First-principles data

When t-ZrO2 (uniaxial strain ε = +0.5% along [001]) is calculated with PET-MAD-S 1.6 (machine-learned potential), the energy relative to the unstrained cell is 0.238 meV/atom and the uniaxial stress, positive in tension is 1.371 GPa.